{"compound": "Pt6GaAl", "space_group": "P4/mmm", "method": "revTPSS", "V/N [Å3/atom]": 14.6}
{"compound": "Y2Cu3Al2", "space_group": "C2/m", "method": "r²SCAN", "V/N [Å3/atom]": 18.2}